Calculated properties

According to PBEsol, a 6-atom Zn cluster on Ti(0001) (lowest heaped or upright form) (remark: the program warned about an electronic state; the slab's magnetism may be an artefact) has a minimum Zn–Zn distance within the cluster of 2.51 Å, a closest contact with a surface Ti atom of 2.59 Å, a net Hirshfeld spin moment of the cluster of 0.0 μB and an adhesion energy relative to the free cluster frozen in its supported geometry (positive = bound) of 9.42 eV.
At the r2SCAN+rVV10 level, a 3-atom Zn cluster on bare Ge(100), with buckled dimers (p(2×2)) (lowest heaped or upright form) shows a minimum Zn–Zn distance within the cluster of 2.52 Å, a closest contact with a surface Ge atom of 2.47 Å, a cluster charge by Bader (QTAIM) partitioning of 0.54 e, a net Hirshfeld spin moment of the cluster of 0.0 μB and an adhesion energy relative to the free cluster frozen in its supported geometry (positive = bound) of 3.42 eV.